Simulation summary

TiPt2Se6 [C2/m] by HSE06+D3(BJ) (remark: doubtful: it includes the strain energy of another functional's geometry) => ΔHf -0.66 eV/atom
Sr₂MgGa₂As₄ [C2/m] by DFT (r2SCAN) => ΔHf -0.85 eV/atom
MoRuCoSi₃ [Pmm2] by hybrid DFT (HSE06) (remark: doubtful: it includes the strain energy of another functional's geometry) => ΔHf -0.26 eV/atom
V₉Nb₂ [C2/m] by PET-OMAD-S (machine-learned potential) => ΔHf 0.04 eV/atom